{"formula": "asymmetrical tilt grain boundary Σ3 (110)/(114), rotation axis [1-10], in fcc Al", "xc": "r2SCAN", "shortest Al-Al distance [Å]": 2.73}
{"formula": "Σ29 (520)[001] symmetric tilt grain boundary in CsCl-type RuAl", "xc": "r2SCAN", "remark": "a lower structure may exist", "shortest Al-Al distance [Å]": 2.60, "shortest Al-Ru distance [Å]": 2.35, "shortest Ru-Ru distance [Å]": 2.57}